DFT results

- Hf0.5Zr0.5O2, tetragonal, S.G. P42/nmc, Hf16Zr16O64 SQS supercell, one configuration, matched to the polar phase's (001) plane at +1% biaxial strain, own lowest-energy orientation: LDA (remark: not checked against measurements) calculated band gap 4.27 eV
- (Al, P) co-doped monoclinic Hf0.5Zr0.5O2 (P21/c) with 9.38% Al and 9.38% P on the cation sites, no applied stress, one SQS realization with cell contents Hf13Zr13Al3P3O64: HSE06 on r2SCAN+rVV10 geometries (remark: not checked against measurements) calculated band gap (counting any defect levels) 5.20 eV
- tetragonal (P42/nmc) Hf0.5Zr0.5O2 with Y on 12.5% of the cation sites and compensating vacancies on 3.12% of the O sites, clamped to the polar phase's (001) plane at 0% biaxial strain, in its own lowest orientation, one quasi-random Hf14Zr14Y4O62 cell: HSE06 on r2SCAN+rVV10 geometries (remark: not checked against measurements; the tetragonal cell is distorted, and is tetragonal only on average) calculated band gap (counting any defect levels) 5.55 eV
- titanium-doped HfO2, antipolar orthorhombic phase (Pbca), dopant concentration 6.25% of cation sites, Hf30Ti2O64 SQS supercell, one configuration, matched to the polar phase's (111) plane at 0% biaxial strain, own lowest-energy orientation: HSE06 on r2SCAN+rVV10 geometries (remark: not checked against measurements) calculated band gap (counting any defect levels) 4.68 eV
- yttrium-doped HfO2 in the polar Pca2_1 phase, Y on 6.25% of cation sites with compensating V_O on 1.56% of O sites, (001) layer biaxially strained by +1%, one Hf30Y2O63 quasirandom cell, no configurational averaging: HSE06 on r2SCAN+rVV10 geometries (remark: not checked against measurements) calculated band gap (counting any defect levels) 4.94 eV
- perovskite BaTiO3, (001) film at +2% biaxial strain, space group Amm2: LDA (remark: not checked against measurements) calculated band gap 2.20 eV
- La-doped wurtzite AlN with La on 4.17% of cation sites, cell relaxed to zero stress, single Al46La2N48 SQS, all units switched together via the layered hexagonal phase: HSE06 on r2SCAN+rVV10 geometries calculated band gap (at the transition state) 4.13 eV
- monoclinic Hf0.5Zr0.5O2, space group P21/c, doped with barium (3.12% of cation sites) and containing 1.56% compensating oxygen vacancies, Zr16Hf15BaO63 SQS supercell, one configuration, matched to the polar phase's (111) plane at -1% biaxial strain, own lowest-energy orientation: HSE06 on r2SCAN+rVV10 geometries (remark: not checked against measurements; the monoclinic phase is strongly distorted) calculated band gap (counting any defect levels) 5.62 eV
- Ca-doped, O-deficient tetragonal HfO2 (P42/nmc) with Ca on 9.38% of cation sites and compensating vacancies on 4.69% of O sites, no applied stress, one SQS realization with cell contents Hf29Ca3O61: r2SCAN+rVV10 (remark: not checked against measurements; the tetragonal cell is distorted, and is tetragonal only on average; nearer to cubic than to tetragonal) calculated band gap (counting any defect levels) 4.57 eV
- w-AlN with 12.5% Hf and 4.17% compensating vacancies on the cation sublattice, no applied stress, one SQS realization with cell contents Al40Hf6N48: HSE (remark: this method missed its lab check) calculated band gap (counting any defect levels) 4.03 eV
- rock salt GaN with Ge on 6.25% of the cation sites and compensating vacancies on 2.08% of the cation sites, stress-free, one quasi-random Ga44Ge3N48 cell: r²SCAN (remark: the same calculation in HSE06 missed its lab check) calculated band gap (counting any defect levels) 1.11 eV
- a 4-layer stack of InSe in AbbA BccB CaaC AbbA stacking, sites lettered from the bottom, anions in capitals: r2SCAN+rVV10 (remark: not checked against measurements) calculated band gap 1.17 eV
- w-Al0.67Sc0.33N with Be at 6.25% of the metal sites and charge-balancing vacancies at 2.08% of the N sites, no applied stress, one SQS realization with cell contents Al29Sc16Be3N47: HSE (remark: this method missed its lab check) calculated band gap (counting any defect levels) 3.35 eV
- a bilayer of α-In2Se3-type Ga2Se3 (fourfold side down) in AbBcA BcCaB stacking, sites lettered from the bottom, anions in capitals: rev-vdW-DF2 (remark: not checked against measurements; rough, as the gap is nearly or fully closed) calculated band gap 0.04 eV
- ytterbium-doped Hf0.5Zr0.5O2 in the polar Pca2_1 phase, Yb on 18.8% of cation sites with compensating V_O on 4.69% of O sites, no applied stress, one SQS realization with cell contents Hf13Zr13Yb6O61: r2SCAN+rVV10 (remark: not checked against measurements; the polar phase is strongly distorted; 4f levels left out) calculated band gap (counting any defect levels) 3.81 eV
- rutile-phase TiO2 with 3 substitutional Ge on the Ti sublattice per 8-formula-unit supercell, stress-free C2/m structure, one SQS configuration: DD-PBE0 on r2SCAN+rVV10 geometries (remark: not checked against measurements) calculated band gap 3.17 eV